GdInO3 in P63cm, Hf substituting for Gd (site 2 of 2), 1 in 6 by HSE (remark: doubtful) => net spin moment of the cell 35 μB, largest spin moment on one atom 6.844 μB
Cd5HgS2Se4 in P3, Ag substituting for Cd (next to 1 S and 3 Se), 1 in 15 by r2SCAN+D3(BJ)-ATM (remark: doubtful) => net spin moment of the cell 0.500 μB, largest spin moment on one atom 0.074 μB